DFT results

At the PBEsol+DMFT level, tetragonal CCrHfN in P4/mmm shows a maximum PM-phase persistent d-shell moment of 2.681 μB and a largest instantaneous d-shell magnetic moment of 2.998 μB.

At the r2SCAN level, the (0001) surface of Pd3Ag in P63/mmc (6.9 Å film) shows an avg. NN distance rNN of 2.778 Å, a slab thickness d between the centres of the outermost atoms of 4.787 Å and a minimum atomic pair distance r_min of 2.777 Å.